- In2SeS (R3m): PBEsol+D3 E_form -0.58 eV per atom
- AlN (P63/mmc): HSE06 hybrid DFT (remark: doubtful: it includes the strain energy of another functional's geometry) E_form -1.23 eV per atom; vs experiment: AlN (P63mc): formation enthalpy = -318 kJ/mol (298.15 K)